At the r²SCAN level, Hf6Zr3N (Cmc21) shows a per-atom electron population of the occupied Hf(5d) states of 2.9, a barycentre of the filled part of the Hf 5d band referenced to the Fermi energy of -1.59 eV, a per-atom electron population of the occupied Zr(4d) states of 3.0, a barycentre of the filled part of the Zr 4d band referenced to the Fermi energy of -1.60 eV, a per-atom electron population of the occupied N(2p) states of 4.1 and a barycentre of the filled part of the N 2p band referenced to the Fermi energy of -5.13 eV.

At the r²SCAN level, LaNiCN (P4/nmm) shows a N quadrupolar coupling constant C_Q (absolute value) of 1.01 MHz and a N NQR frequency ν_NQR (highest line) of 0.756 MHz.

At the r2SCAN+U level, NaYMnWO6 (P21) shows a critical temperature for antiferromagnetic order of 5.8 K, a molecular-field ordering temperature of 9.6 K, a Weiss temperature of -22 K, a total magnon bandwidth W_mag of 1.6 meV, a maximum magnon velocity v_max of 1.0 km s⁻¹ and a velocity of the slowest spin waves of 0.42 km s⁻¹.

According to r²SCAN, MgPd4Ga3 (R3) has a modulus of rigidity (G) of 39.3 GPa, a Young's modulus E of 108 GPa, a negative ratio of transverse to axial strain of 0.37, a D_calc of 9.12 g/cc, a bulk modulus B of 137 GPa and a Ranganathan–Ostoja-Starzewski anisotropy index of 0.25.

At the r²SCAN level, FeCu4ZnAl2 (P4/mmm) shows a DOS(E_F) of 0.22 per eV per atom.

According to r²SCAN, In2SiF6 (P-3m1) has a V_zz(F) of 11.0 ×10²¹ V/m² and an EFG asymmetry parameter η at the F site of 0.17.

At the r²SCAN level, LiPtF5 (C2/c) shows a computed band gap E_g of 1.09 eV.

At the r²SCAN level, Sr2InSi2 (Cmmm) shows an avg. Bader charge (Sr) of 1.32 e, an avg. Bader charge (In) of -0.80 e and an avg. Bader charge (Si) of -0.92 e.

According to r²SCAN, MgIr3Al2 (P4/mmm) has a cell volume per atom of 13.8 Å^3/atom.

At the r2SCAN+rVV10 level, CeOBr2 (P63/mmc) shows a V_zz(Br) of 8.44 ×10²¹ V/m², an EFG asymmetry parameter η at the Br site of 0.00, a Br quadrupolar coupling constant C_Q (absolute value) of 63.0 MHz and a Br NQR frequency ν_NQR (highest line) of 31.5 MHz.

According to r²SCAN, La3Zn2Ge (P-3m1) has a small-sphere absorption in water over the 400–700 nm range of 17 μm²/μm³ and a small-sphere absorption in water over the 700–1350 nm range of 4.2 μm²/μm³.

According to r²SCAN, SrNp2S5 (P21/c) has an absolute value of the spin moment μ_S at the Np site (SOC included) of 2.80 Bohr magnetons and a total spin moment (SOC included) of 5.75 μB per formula unit.

At the r2SCAN+U level, MnFeSbO6 (P42nm) shows an absolute value of the spin moment μ_S at the Mn site (SOC included) of 2.66 Bohr magnetons and an absolute value of the spin moment μ_S at the Fe site (SOC included) of 4.00 Bohr magnetons.

According to r²SCAN, AgAsSe2 (R-3m) has an avg. Bader charge (Ag) of 0.40 e, an avg. Bader charge (As) of 0.62 e and an avg. Bader charge (Se) of -0.51 e.

According to r²SCAN, TaFeSi (P21/m) has an avg. Bader charge (Ta) of 1.14 e, an avg. Bader charge (Fe) of -0.17 e and an avg. Bader charge (Si) of -0.97 e.

According to r2SCAN+U, Rb3Li2NpCl9 (P-3m1) has a Li–Cl nearest-neighbor distance of 2.34 angstrom, a Np–Cl nearest-neighbor distance of 2.60 angstrom and a Rb–Cl nearest-neighbor distance of 3.37 angstrom.

At the HSE06 level, RuSbO4 (P21/c) shows a computed direct band gap of 2.12 eV.

At the r²SCAN level, Pt2InAl (P63/mmc) shows a modulus of rigidity (G) of 56.9 GPa, a Young's modulus E of 153 GPa, a negative ratio of transverse to axial strain of 0.34, a D_calc of 12.9 g/cc, a bulk modulus B of 157 GPa and a Ranganathan–Ostoja-Starzewski anisotropy index of 0.50.

At the r²SCAN level, Ba2Au3ZnGe4 (P-4m2) shows a per-atom electron population of the occupied Ge(4s) states of 1.7, a barycentre of the filled part of the Ge 4s band referenced to the Fermi energy of -8.27 eV, a per-atom electron population of the occupied Ge(4p) states of 3.3 and a barycentre of the filled part of the Ge 4p band referenced to the Fermi energy of -2.85 eV.

At the r²SCAN level, Pd8Pt2Sn (C2/m) shows a CIE 1976 lightness of 86, an a* coordinate in CIELAB color space of 1, a CIELAB b* of 4 and a chroma (C*_ab) of 4.

According to r²SCAN, Y2ScSbO7 (Imma) has a cell volume per atom of 12.6 Å^3/atom.

According to r2SCAN+rVV10 shifted to the HSE06 gap, Rb2LaAcSe4 (P2/m) has an energy at which direct absorption first reaches 1 per micrometre of 3.35 eV, a computed onset energy in excess of the band gap E_g of 0.24 eV, an energy at which direct absorption first reaches 10 per micrometre of 3.51 eV, a direct optical absorption coefficient α at λ = 589 nm of 0.00 per μm and a theoretical maximum power conversion efficiency of a 0.5 μm thick solar cell from direct absorption of 1.9 %.

At the r²SCAN level, Mg3Ag12Al (P4/mmm) shows a CIE 1976 lightness of 91, an a* coordinate in CIELAB color space of 9, a CIELAB b* of 20 and a chroma (C*_ab) of 22.

At the r²SCAN level, PrCdGa (P-62m) shows a plasma frequency of 1.38 eV, an RMS Fermi velocity of 3.67 ×10⁵ m/s, a resistivity–mean free path product (ρλ) of 101 ×10⁻¹⁶ Ω m², a smallest principal plasma frequency of 0.97 eV, a maximum Drude plasma frequency of 1.96 eV and a resistivity × MFP along the best axis of 52.3 ×10⁻¹⁶ Ω m².